DFT-PBEsol gives monoclinic Pt₁₀NiPd (Cm) an E_form of 0.04 eV per atom.